Calculated properties

Calculations on Ga1 K3 S3 in P2$_{1}$/c with r²SCAN+rVV10 yield a m$_{h}$ at 13° to [001] of 2.7 m₀, a hole eff. mass (b direction) of 6.1 m₀ and a hole effective mass at 13° from the a* axis of 13 m₀. Calculations on Al3 Ca1 O7 Y1 in Cmm2 with r2SCAN yield a m*$_{h}$,∥c of 2.9 m₀ and a hole eff. mass (b direction) of 9.0 m₀. Calculations on H3 I1 Si1 in P2$_{1}$/c with r²SCAN+rVV10 yield a hole effective mass at 14° from the a axis of 4.2 m₀, a hole eff. mass (b direction) of 5.3 m₀ and a hole effective mass at 14° from the normal to the ab plane of 8.5 m₀. With r²SCAN+U, we obtain for Mg(VO)$_{2}$(PO$_{4}$)$_{2}$·4H$_{2}$O in I4/m a m$_{h}$ (∥ ab) of 4.9 m₀ and a m*$_{h}$,∥c of 38 m₀. With r²SCAN+U+rVV10, we obtain for VSe2F5 in P-1 a hole effective mass at 5° from the a axis of 0.24 m₀, an effective mass of holes at 12° to the ac-plane normal of 5.9 m₀ and a hole effective mass at 9° from the normal to the ab plane of 29 m₀. With r²SCAN+U, we obtain for La3 O12 Ti4 in Pnma a hole eff. mass (b direction) of 0.42 m₀, a m*$_{h}$,∥c of 16 m₀ and a hole effective mass along a of 45 m₀. With r²SCAN+rVV10, we obtain for ordered SnAs$_{0.5}$P$_{0.5}$ in R3m a m$_{h}$ (∥ ab) of 2.4 m₀ and a m*$_{h}$,∥c of 0.17 m₀. Calculations on Ce1 N4 Rb2 U1 in P2/m with r2SCAN yield a m*$_{h}$ (18° off [10$\bar{1}$]) of 0.50 m₀, a hole eff. mass (b direction) of 3.3 m₀ and a m*$_{h}$ (11° off [101]) of 4.7 m₀. Calculations on Cs2Ce2SnS6 in C2/m with r²SCAN+rVV10 yield a hole effective mass along a of 2.6 m₀ and a hole eff. mass (b direction) of 3.2 m₀. With r2SCAN, we obtain for ordered Ba$_{0.5}$Sr$_{0.5}$SeO$_{3}$ in R$\bar{3}$ a m$_{h}$ (∥ ab) of 5.4 m₀ and a m*$_{h}$,∥c of 1.2 m₀. With r²SCAN+U, we obtain for Tl$_{2}$Mn(SeO$_{4}$)$_{2}$·6H$_{2}$O in P2$_{1}$/c a hole effective mass at 2° from the a axis of 22 m₀. Calculations on C$_{26}$H$_{20}$N$_{2}$S$_{6}$ in P$\bar{1}$ with r²SCAN+rVV10 yield a hole effective mass along a of 1.3 m₀ and a hole effective mass m$_{h}$* at 2° from [010] of 14 m₀. With r²SCAN+U, we obtain for mcconnellite (copper(I) chromite) a m$_{h}$ (∥ ab) of 2.4 m₀ and a m*$_{h}$,∥c of 15 m₀. With r²SCAN+rVV10, we obtain for Cl8 In2 Np1 in C2/m a hole eff. mass (b direction) of 1.3 m₀ and a hole effective mass along a of 2.2 m₀. With r2SCAN, we obtain for As2 Ba1 Cd1 O7 in P$\bar{1}$ a hole effective mass at 5° from the a axis of 1.0 m₀, a hole effective mass at 5° from the normal to the ab plane of 12 m₀ and a hole effective mass m$_{h}$* at 7° from [010] of 23 m₀. Calculations on C$_{17}$H$_{12}$N$_{2}$O$_{3}$ in Cc with r²SCAN+rVV10 yield a m*$_{h}$,∥c of 6.6 m₀ and a hole eff. mass (b direction) of 40 m₀. With r2SCAN, we obtain for Ac1 Cs3 Nb2 O8 in P$\bar{3}$m1 a m$_{h}$ (∥ ab) of 13 m₀ and a m*$_{h}$,∥c of 4.0 m₀. With r2SCAN, we obtain for NaLiCO$_{3}$ (sodium lithium carbonate) in P$\bar{6}$2m a m$_{h}$ (∥ ab) of 4.4 m₀. With r2SCAN, we obtain for Y$_{2}$O$_{2}$(CN$_{2}$) (yttrium oxide carbodiimide) in P6$_{3}$/mmc a m$_{h}$ (∥ ab) of 3.1 m₀ and a m*$_{h}$,∥c of 2.4 m₀. With r²SCAN+rVV10, we obtain for C$_{10}$H$_{5}$ClO$_{3}$ in P$\bar{1}$ a m*$_{h}$ (8° off [10$\bar{1}$]) of 17 m₀ and a m*$_{h}$ (26° off [1$\bar{1}$0]) of 34 m₀. With r2SCAN, we obtain for Cl7 Nb3 in Cmce a hole eff. mass (b direction) of 13 m₀, a hole effective mass along a of 14 m₀ and a m*$_{h}$,∥c of 20 m₀. With r²SCAN+rVV10, we obtain for C$_{12}$H$_{7}$Cl$_{4}$NO$_{2}$S in P$\bar{1}$ a m*$_{h}$ (9° off [10$\bar{1}$]) of 18 m₀. With r²SCAN+U, we obtain for Cr1 Ge1 Li4 O6 in C2 an effective hole mass m$_{h}$ parallel to [101] of 2.4 m₀, a hole eff. mass (b direction) of 3.5 m₀ and an effective hole mass m$_{h}$ parallel to [10$\bar{1}$] of 5.6 m₀. Calculations on KTlCuCl3 in Cmcm with r²SCAN+rVV10 yield a hole effective mass along a of 3.5 m₀, a m*$_{h}$,∥c of 3.7 m₀ and a hole eff. mass (b direction) of 21 m₀. With r2SCAN, we obtain for Ac1 Cs1 O3 Pt1 in C2/m a hole eff. mass (b direction) of 0.96 m₀ and a m*$_{h}$,∥c of 11 m₀. With r²SCAN+rVV10, we obtain for Re3Se4Cl in P-1 a m*$_{h}$ (22° off [1$\bar{1}$$\bar{1}$]) of 0.59 m₀, an effective hole mass m$_{h}$ parallel to [101] of 1.2 m₀ and an effective mass of holes at 24° to the ac-plane normal of 1.9 m₀. With r²SCAN+rVV10, we obtain for Ag2 Ca2 S6 U1 in C2/m a m$_{h}$ at 11° to [001] of 0.40 m₀, a hole eff. mass (b direction) of 2.0 m₀ and a hole effective mass at 11° from the a* axis of 2.1 m₀. Calculations on Ce1 K1 N1 O1 in R3m with r2SCAN yield a m$_{h}$ (∥ ab) of 2.2 m₀. Calculations on Rb2NbCl5F in I4mm with r²SCAN+rVV10 yield a m$_{h}$ (∥ ab) of 38 m₀. With r²SCAN+rVV10, we obtain for Pa1 Se4 Tl4 in C2/m a hole eff. mass (b direction) of 24 m₀. Calculations on C$_{15}$H$_{13}$NO$_{7}$S in P$\bar{1}$ with r²SCAN+rVV10 yield a hole effective mass at 10° from the a axis of 3.3 m₀, a m*$_{h}$ (6° off [01$\bar{1}$]) of 7.2 m₀ and a m*$_{h}$ (15° off [1$\bar{1}$$\bar{1}$]) of 38 m₀. With r2SCAN, we obtain for ordered Hg$_{0.5}$Cd$_{0.5}$O in C2/m a hole effective mass at 2° from the normal to the ab plane of 0.99 m₀, a hole eff. mass (b direction) of 1.1 m₀ and a hole effective mass at 2° from the a axis of 2.6 m₀.